Simulation summary

| crystal | symmetry | system | theory | remark | result | experiment |
|---|---|---|---|---|---|---|
| TaMo₇ | I4/mmm, no. 139 | - | PET-OMat-S (machine-learned potential) | - | lowest zone-center optical phonon frequency (negative if imaginary) 129.8 cm^-1 | - |
| ordered ZnSe₀.₂₅S₀.₅Te₀.₂₅ | Cm, no. 8 | +3.6% strain applied along the [100] axis | PET-OMat-S (machine-learned potential) | - | lowest zone-center optical phonon frequency (negative if imaginary) 46.95 cm^-1 | - |
| Sc₂OSeF₂ | R-3m, no. 166 | - | SevenNet-l3i5 (machine-learned potential) | - | lowest zone-center optical phonon frequency (negative if imaginary) 58.35 cm^-1 | - |
| Ag2TeI4 | I4/m | +1.6% biaxial strain in the (100) plane, other dimensions held | r2SCAN | without LO-TO splitting | highest Γ-point phonon frequency 131 cm^-1 | - |
| rock-salt barium telluride | - | at p = 0.5 GPa | BLYP | - | orientationally averaged effective hole mass (harmonic average) 0.375 m_0 | - |
| Hf2Sn | I4/mmm | - | PBEsol | - | direction-averaged ρλ 27.16 10⁻¹⁶ Ω m²; ab-plane ρ × λ 36.05 10⁻¹⁶ Ω m²; (ρλ)_c 18.18 10⁻¹⁶ Ω m²; VRH Poisson's ratio 0.323 | - |
| ordered Hg₀.₂₅Mg₀.₇₅Te₀.₇₅Se₀.₂₅ | R3m, no. 160 | - | r2SCAN | - | heat of formation -0.91 eV per atom | - |
| ScMoV₄ | F-43m, no. 216 | - | OFR2 | - | atomic volume 14.9 A^3/atom | - |
| MoPt₂Ni₂ | C2/m, no. 12 | - | PBEsol+DMFT | - | largest local d moment surviving at long times in the paramagnet 0.117 μB; max. instantaneous d moment 1.797 μB; mass enhancement m*/m 1.303 | - |
| TiSi (titanium monosilicide) | Cmcm, no. 63 | - | PBEsol+DMFT | - | theoretical E_g 0.00 eV | TiSi (Pnma): band gap 0 eV (metallic, no gap) |
| cubic BaFeO₃ | Pm-3m, no. 221 | +2.4% (111) biaxial strain | PBEsol+DMFT | - | largest local d moment surviving at long times in the paramagnet 3.860 μB; max. instantaneous d moment 4.009 μB | - |
| Hf₃CN₂ | P-3m1, no. 164 | - | PBEsol | - | polycrystalline transverse sound velocity 3.682 km/s; θ_D from the mean sound velocity 534.3 K | - |